{"compound": "zinc metastannate", "space_group": "C2/m", "system": "(001) surface, 11.6 Å thick", "method": "rigid-ion Morse (force field)", "surface energy [J/m²]": 1.06}
{"compound": "ordered Hg₀.₅Zn₀.₅Se", "space_group": "R3m", "system": "(112̄0) surface, 6.2 Å thick", "method": "LDA", "ionization energy [eV]": 5.56}
{"compound": "PtPdSn₈", "space_group": "C222", "system": "(100) surface, 6.5 Å thick", "method": "PBE", "surface energy [J/m²]": 0.42}
{"compound": "MgCdZn2O4", "space_group": "Pm", "system": "In substituting for Mg, 1 in 4", "method": "PBE", "lattice constant a [Å]": 5.479, "lattice constant b [Å]": 3.389, "lattice constant c [Å]": 5.920, "mean distance from the doped site to its 4 nearest neighbours [Å]": 2.131, "change in volume per atom [%]": 2.493}
{"compound": "PdCdO₃", "space_group": "Cc", "method": "SevenNet-l3i5+D3(BJ) (machine-learned potential)", "bulk modulus [GPa]": 92}
{"compound": "WRuIr2O8", "space_group": "Cmmm", "system": "neutral Ir vacancy, 24-atom cell, from the pure elements", "method": "PBE", "formation energy [eV]": 0.53}
{"compound": "rhombohedral perovskite BiAlO₃", "system": "(112̄0) surface, 8.0 Å thick", "method": "r²SCAN", "remark": "doubtful: it includes the strain energy of another functional's geometry", "surface energy [J/m²]": 1.34}
{"compound": "spinel CdAl2S4", "space_group": "Fd-3m", "system": "As substituting for S, 6.25% As", "lab value": "undoped CdAl2S4 (tetragonal, I-4): band gap 4.2 eV (approximate)", "method": "HSE06", "computed widest gap near the Fermi level [eV]": 1.659, "computed gap between filled and empty levels [eV]": 0.000, "largest spin moment on one atom [μB]": 0.308}
{"compound": "Heusler Ni2MnSn", "space_group": "Fm-3m", "system": "(110) surface, 6.3 Å film", "method": "PBEsol", "magnetic moment [μB per atom]": 1.11}
{"compound": "HfTiO4", "space_group": "I41/amd", "system": "(110) surface, 4.8 Å film", "method": "LDA", "remark": "doubtful: it includes the strain energy of another functional's geometry", "surface energy [J/m²]": 1.35}
{"compound": "ordered Hf₀.₅Ti₀.₅S₀.₅Se₁.₅", "space_group": "P3m1", "system": "neutral Ti self-interstitial (Tiᵢ), 24-atom supercell, referenced to the pure elements", "method": "PET-MAD-S 1.6 (machine-learned potential)", "remark": "doubtful: it includes the strain energy of another functional's geometry", "formation energy [eV]": -1.95}
{"compound": "IrNi₂Au", "space_group": "Pmmm", "method": "PBE", "Poisson's ratio (Hill average)": 0.332, "longitudinal speed of sound in a polycrystal [km/s]": 4.354, "transverse speed of sound in a polycrystal [km/s]": 2.184, "elastic Debye temperature [K]": 305.4}